DFT (r2SCAN) run on Ti2AlN [R-3m, rhombohedral] finished: second-order elastic constant C11 = 337 GPa, second-order elastic constant C12 = 66.7 GPa, second-order elastic constant C13 = 87.8 GPa, second-order elastic constant C33 = 307 GPa, second-order elastic constant C44 = 96.9 GPa, second-order elastic constant C14 = 37.2 GPa